| Compound | System | Functional | Interatomic distance d_B–O from the defect B, averaged over 3 adjacent O atoms [Å] | Total spin magnetic moment [Bohr magnetons] |
|---|---|---|---|---|
| rock-salt MgO | pair made of Sc replacing Mg and B replacing Mg, charge +1, Cs symmetry | r2SCAN meta-GGA | 1.545 | 1 |